Formula & Space group & Method & Magnetic moment [Bohr magnetons per atom] \\
\hline
CaFeSi4O10 & P4/ncc & r2SCAN+U & 0.25 \\